DFT results

[r²SCAN] CoSi2 (cobalt disilicide) (Fm-3m), unsupported 3.1-nm-thick nanosheet with (100) faces, made, 23 atomic layers, Si-terminated on both sides, T = 300 K, transport along [011], projected onto atomic spheres: percentage of ballistic conductance due to states more than 75% localized within 5 Å of the surface = 16 %